First-principles data

AuNiS2 (#194) | PET-OMat-S (machine-learned potential) | bulk modulus K: 86 GPa
SrEu2Al6Ge6 (#162) | PET-OMat-S (machine-learned potential) | bulk modulus K: 56 GPa
Zr2CoPtCu2In2 (#115) | GGA-PBEsol | bulk modulus K: 154 GPa
Li2YScS4 (#10), fixed Li2YScSe4 cell | GGA-PBEsol | bulk modulus K: 30 GPa
Ca3Al2O6 (#139) | rigid-ion Morse (force field) | bulk modulus K: 151 GPa
Nb2RuTi3 (#194) | HSE | bulk modulus K: 174 GPa
Co4Cu3Ni (#71) | SevenNet-l3i5 (machine-learned potential) | bulk modulus K: 223 GPa
YInTeSe (#160) | SevenNet-0 (machine-learned potential) | bulk modulus K: 33 GPa
CdGeS2 (P4/mmm) | GGA-PBEsol | bulk modulus K: 79 GPa
CdPb2SnS4 (#12), fixed MgPb2SnS4 cell | r²SCAN | bulk modulus K: 67 GPa
MgCdSe2 (#115) | AM05 | bulk modulus K: 47 GPa
In5P2As3 (I-4m2) | GGA-PBEsol | bulk modulus K: 59 GPa
Ti4W5 (#139) | r²SCAN | bulk modulus K: 202 GPa
Rb2CaMgBi2 (#115) | GGA-PBEsol | bulk modulus K: 19 GPa
TiMn4In (#216) | PET-OMat-S (machine-learned potential) | bulk modulus K: 148 GPa
C15 TaCo2 (Fd-3m) | MACE-MPA-0 (machine-learned potential) | bulk modulus K: 241 GPa